Calculated properties

Within HSE06 hybrid DFT, the (010) surface of ErMoB4 [Pbam] (B-terminated, with B and Er beneath, from the bulk band edges) (remark: 4f levels left out) is found to have a CBM depth below vacuum of 4.23 eV.
Within r2SCAN meta-GGA, the (0001) surface of layered hexagonal MgMoN2 (terminated by a half-occupied layer of Mg, with N beneath, from the bulk band edges) is found to have a CBM depth below vacuum of 1.88 eV.
The (01-12) surface of barium manganate(V) [R-3m] (O-terminated, with Ba beneath, from the bulk band edges) was studied in r2SCAN+U, where its CBM depth below vacuum equals 2.62 eV.
The (001) surface of C22H20CuN4O6 [P-1] (terminated by H (out of CH), with O, H, CN (out of C2N), C, H, C, C (out of C2N), H, C (out of CH) and H beneath, from the bulk band edges) was studied in r2SCAN+rVV10, where its CBM depth below vacuum equals 4.61 eV.
Within HSE06 hybrid DFT, the (100) surface of Sr2Fe3O3Se2 [Pbam] (Fe-terminated, with O beneath, from the bulk band edges) is found to have a CBM depth below vacuum of 1.20 eV.
Within r2SCAN meta-GGA, the (001) surface of Y2Mo3O12 [Pba2] (ending in O over Mo and O, from the bulk band edges) is found to have a CBM depth below vacuum of 5.18 eV.
Within r2SCAN meta-GGA, the (112) surface of Ag2CuPS4 [I-4] (S-terminated, with Ag2CuP beneath, from the bulk band edges) is found to have a CBM depth below vacuum of 4.52 eV.
The (001) surface of barium molybdate [C2/m] (terminated by BaO2 (out of BaO3), with 2 O beneath, from the bulk band edges) was studied in r2SCAN meta-GGA, where its CBM depth below vacuum equals 2.34 eV.
Within HSE06 hybrid DFT, the (0001) surface of TlTbS2 [R-3m] (ending in half a plane of Tl over S, from the bulk band edges) (remark: 4f levels left out) is found to have a CBM depth below vacuum of 2.04 eV.
Measurements on CuInS2 (chalcopyrite, I-42d) find an electron affinity of 4.04 eV. The (001) surface of CuAu-type copper indium sulfide (terminated by a half-occupied layer of Cu, with S beneath, from the bulk band edges) was studied in HSE06 hybrid DFT, where its CBM depth below vacuum equals 4.39 eV.
The (100) surface of Ba3Ga4O9 [P-1] (O-terminated, with Ba, Ba, O and O beneath, from the bulk band edges) was studied in HSE06 hybrid DFT, where its CBM depth below vacuum equals 1.09 eV.
Within HSE06 hybrid DFT, the (001) surface of Ca2Sn3O8 [C2/m] (ending in O over O and 2 Sn, from the bulk band edges) is found to have a CBM depth below vacuum of 3.90 eV.
The (1-11) surface of triclinic silver dimolybdate (O-terminated, with Ag beneath, from the bulk band edges) was studied in r2SCAN meta-GGA, where its CBM depth below vacuum equals 4.14 eV.
Within r2SCAN meta-GGA, the (100) surface of La2(HPO3)3·H2O [C2/c] (HO-terminated, with H beneath, from the bulk band edges) is found to have a CBM depth below vacuum of 2.34 eV.
Within r2SCAN meta-GGA, the (100) surface of Mg2AsN3 [Cmc21] (Mg-terminated, with N beneath, from the bulk band edges) is found to have a CBM depth below vacuum of 1.30 eV.
Within r2SCAN+rVV10, the (0001) surface of In2HfF6 [P-3m1] (In-terminated, with 3 F beneath, from the bulk band edges) is found to have a CBM depth below vacuum of 3.18 eV.
Within HSE06 hybrid DFT, the (11-20) surface of Cu6Zn3As4S12 [R3] (CuS-terminated, with ZnS beneath, from the bulk band edges) is found to have a CBM depth below vacuum of 3.61 eV.
Within r2SCAN meta-GGA, the (010) surface of rubidium metavanadate [Pbcm] (O-terminated, with Rb beneath, from the bulk band edges) is found to have a CBM depth below vacuum of 3.26 eV.
The (110) surface of delta-germanium disulfide (S-terminated, with Ge beneath, from the bulk band edges) was studied in HSE06 hybrid DFT, where its CBM depth below vacuum equals 3.54 eV.
Within HSE06 hybrid DFT, the (10-1) surface of IrV3O9 [C2/c] (ending in O over O, from the bulk band edges) is found to have a CBM depth below vacuum of 5.94 eV.
Within HSE06 hybrid DFT, the (11-1) surface of Cu2GaAlSe2S2 [C2] (S-terminated, with Ga beneath, from the bulk band edges) is found to have a CBM depth below vacuum of 3.87 eV.
The (110) surface of CdIn2SiAs4 [I-42m] (CdSiAs2-terminated, with As beneath, from the bulk band edges) was studied in r2SCAN+rVV10, where its CBM depth below vacuum equals 4.67 eV.
Within r2SCAN+U, the (0001) surface of GaMoF6 [R-3] (ending in half a plane of Ga over 3 F, from the bulk band edges) is found to have a CBM depth below vacuum of 3.19 eV.
Within HSE06 hybrid DFT, the (001) surface of Cs3(HSeO4)(SeO4) [P21/m] (O-terminated, with Cs beneath, from the bulk band edges) is found to have a CBM depth below vacuum of 1.31 eV.
Within r2SCAN+U, the (010) surface of TaVO4 [P2/c] (terminated by 2 O, with V beneath, from the bulk band edges) is found to have a CBM depth below vacuum of 4.14 eV.
The (010) surface of Mg3TeSe2 [Cc] (MgTeSe-terminated, with Mg beneath, from the bulk band edges) was studied in r2SCAN+rVV10, where its CBM depth below vacuum equals 3.40 eV.
The (11-1) surface of AgPdZr2F11 [C2/m] (F-terminated, with F beneath, from the bulk band edges) was studied in HSE06 hybrid DFT, where its CBM depth below vacuum equals 5.48 eV.
The (011) surface of CsTbSiS4 [P212121] (ending in S (out of 3 S) over half a plane of Tb, S, Si, 2 S (out of 3 S) and Cs, from the bulk band edges) was studied in HSE06 hybrid DFT (remark: 4f levels left out), where its CBM depth below vacuum equals 2.54 eV.
Within r2SCAN meta-GGA, the (001) surface of Tm2OS2 [P21/c] (ending in S over S and O, from the bulk band edges) (remark: 4f levels left out) is found to have a CBM depth below vacuum of 3.40 eV.
When V2O5 (Pmmn) is measured, the electron affinity is 6.46 eV. The (001) surface of vanadium pentoxide [Pnma] (terminated by a half-occupied layer of O, with O, O, V, 2 O, V, V, 2 O, V, O, O, 2 O and O beneath, from the bulk band edges) was studied in HSE06 hybrid DFT, where its CBM depth below vacuum equals 6.24 eV.
The (010) surface of Sr2CoRhO5 [Cmc21] (terminated by a half-occupied layer of O, with Co beneath, from the bulk band edges) was studied in r2SCAN+U, where its CBM depth below vacuum equals 3.74 eV.
Within HSE06 hybrid DFT, the (101) surface of SrCaZn2F8 [I-4] (F-terminated, with Zn beneath, from the bulk band edges) is found to have a CBM depth below vacuum of 2.27 eV.